Simulation summary

Calculations on HSbS<sub>2</sub> [C2/m] with PET-OMat-S+D3(BJ) (machine-learned potential) (remark: without LO-TO splitting) yield a highest phonon wavenumber at q = 0 (without LO–TO splitting) of 2531 cm-1.
Calculations on Hf<sub>2</sub>SnSrO<sub>6</sub> [R3] with MACE-MPA-0 (machine-learned potential) (remark: without LO-TO splitting) yield a highest phonon wavenumber at q = 0 (without LO–TO splitting) of 618 cm-1.